{"compound": "La3ScSi2", "space_group": "Immm", "method": "DFT-r2SCAN", "site moments (Sc) [μB]": 0.34, "site moments (Si) [μB]": -0.05}
{"compound": "MnLiAsO₄", "space_group": "Pnma, no. 62", "method": "r2SCAN+U", "distance to the next valence band of its spin [eV]": 0.00}
{"compound": "Co2GaGe2", "space_group": "C2/c", "method": "DFT-r2SCAN", "plasma frequency [eV]": 1.23, "rms Fermi velocity [×10⁵ m/s]": 1.67, "resistivity times mean free path [×10⁻¹⁶ Ω m²]": 63.1, "lowest plasma frequency [eV]": 0.99, "highest plasma frequency [eV]": 1.47, "resistivity times mean free path along best axis [×10⁻¹⁶ Ω m²]": 53.9}
{"compound": "ordered Hf₀.₅Ti₀.₅SiAs", "space_group": "P4mm, no. 99", "method": "DFT-r2SCAN", "states at the Fermi level per eV per atom of its element (Hf 5d)": 0.42, "states at the Fermi level per eV per atom of its element (Ti 3d)": 0.56, "states at the Fermi level per eV per atom of its element (Si 3p)": 0.15, "states at the Fermi level per eV per atom of its element (As 4s)": 0.011, "states at the Fermi level per eV per atom of its element (As 4p)": 0.24}